Computed values

compound	space group	method	result	lab value
Ba5Zn2(BO3)4F2	C2/c	r2SCAN meta-GGA	pressure derivative of the band gap 83.6 meV/GPa; calculated V(dE_g/dV) -5.66 eV; calculated V(∂E_g^dir/∂V) -5.74 eV; bulk modulus B 67.6 GPa	-
Ga₂CaTe₄	I4̄, #82	r2SCAN+rVV10	pressure derivative of the band gap -64.3 meV/GPa; calculated V(dE_g/dV) 1.28 eV; calculated V(∂E_g^dir/∂V) 4.43 eV; bulk modulus B 19.9 GPa	-
GaAlN2	I-42d	r2SCAN meta-GGA	pressure derivative of the band gap 38.2 meV/GPa; calculated V(dE_g/dV) -7.79 eV; calculated V(∂E_g^dir/∂V) -7.79 eV; bulk modulus B 204 GPa	Al0.5Ga0.5N (alloy, P63mc): pressure slope of the gap 40 meV/GPa
AlIn₂As₃	I4̄m2, #119	r2SCAN+rVV10	pressure derivative of the band gap 93.2 meV/GPa; calculated V(dE_g/dV) -6.12 eV; calculated V(∂E_g^dir/∂V) -6.12 eV; bulk modulus B 65.7 GPa	-
RbBSe₃	P2₁/c, #14	r2SCAN+rVV10	pressure derivative of the band gap -35.6 meV/GPa; calculated V(dE_g/dV) 0.65 eV; calculated V(∂E_g^dir/∂V) -0.08 eV; bulk modulus B 18.3 GPa	-
CoO2H	R-3m	r2SCAN+U	pressure derivative of the band gap 7.3 meV/GPa; calculated V(dE_g/dV) -1.69 eV; calculated V(∂E_g^dir/∂V) -1.23 eV; bulk modulus B 231 GPa	-
K7SrY2B15O30	R32	r2SCAN meta-GGA	pressure derivative of the band gap 64.7 meV/GPa; calculated V(dE_g/dV) -2.99 eV; calculated V(∂E_g^dir/∂V) -2.40 eV; bulk modulus B 46.2 GPa	-
Sr3FeRhO6	R-3c	r2SCAN+U	pressure derivative of the band gap 7.3 meV/GPa; calculated V(dE_g/dV) -0.92 eV; calculated V(∂E_g^dir/∂V) -0.92 eV; logarithmic derivative of the magnetic moment with respect to volume 0.01; bulk modulus B 127 GPa	-
C₇H₈BNO₂	P2₁2₁2₁, #19	r2SCAN+rVV10	pressure derivative of the band gap -2.4 meV/GPa; calculated V(dE_g/dV) 0.04 eV; calculated V(∂E_g^dir/∂V) -0.12 eV; bulk modulus B 17.3 GPa	-
Na2CaP2O7	P-1	r2SCAN meta-GGA	pressure derivative of the band gap 93.7 meV/GPa; calculated V(dE_g/dV) -4.61 eV; calculated V(∂E_g^dir/∂V) -4.56 eV; bulk modulus B 49.2 GPa	-
Na₅GeP₃	P2₁/c, #14	r2SCAN meta-GGA	pressure derivative of the band gap -7.4 meV/GPa; calculated V(dE_g/dV) 0.24 eV; calculated V(∂E_g^dir/∂V) -0.61 eV; bulk modulus B 32.5 GPa	-
SnN₂F₄	P1̄, #2	r2SCAN+rVV10	pressure derivative of the band gap -89.1 meV/GPa; calculated V(dE_g/dV) 1.05 eV; calculated V(∂E_g^dir/∂V) 1.03 eV; bulk modulus B 11.8 GPa	-
antifluorite sodium sulfide	Fm3̄m, #225	r2SCAN meta-GGA	pressure derivative of the band gap 114 meV/GPa; calculated V(dE_g/dV) -3.52 eV; calculated V(∂E_g^dir/∂V) -3.52 eV; bulk modulus B 30.9 GPa	bulk modulus 49.4 GPa (antifluorite, isothermal, literature value used as model input)
AuLaSrO₃	Cmcm, #63	r2SCAN meta-GGA	pressure derivative of the band gap 11.2 meV/GPa; calculated V(dE_g/dV) -0.61 eV; calculated V(∂E_g^dir/∂V) -0.29 eV; bulk modulus B 54.3 GPa	-
CuTeSeCl	P21/c	r2SCAN+rVV10	pressure derivative of the band gap -30.0 meV/GPa; calculated V(dE_g/dV) 0.63 eV; calculated V(∂E_g^dir/∂V) 0.20 eV; bulk modulus B 20.9 GPa	-
Ga₂MgTeSe₃	P1, #1	r2SCAN+rVV10	pressure derivative of the band gap 73.4 meV/GPa; calculated V(dE_g/dV) -2.76 eV; calculated V(∂E_g^dir/∂V) -2.76 eV; bulk modulus B 37.6 GPa	-